With r2SCAN, we obtain for BaRhIrGa2 (#119) an ε′(633 nm) of -2.1 and an imaginary part of the relative permittivity at 633 nm of 19.
With r2SCAN, we obtain for K3Tl3CdF8 (#166) an E_form of -2.40 eV atom⁻¹.
With r2SCAN, we obtain for ScZr3 (#194) a R(450 nm) of 60 %, a R(550 nm) of 63 %, a R(633 nm) of 58 % and a R(650 nm) of 58 %.
Calculations on Ti2Mn2Ir2GaAl (C222) with r2SCAN yield a compression modulus of 168 GPa.
Calculations on BaMgAu2Zn (#119) with r2SCAN yield a mean atomic volume of 23.9 Å³/atom.
With r2SCAN, we obtain for CoPd2Te2 (#72) a compression modulus of 99 GPa.
With r2SCAN+U, we obtain for cobalt sulfate (CoSO4) (#63) a compression modulus of 82 GPa.
With r2SCAN, we obtain for Co6Ni8Pt (R-3) a ⟨q_Bader⟩(Co) of 0.17 e, a ⟨q_Bader⟩(Ni) of -0.03 e and a ⟨q_Bader⟩(Pt) of -0.80 e.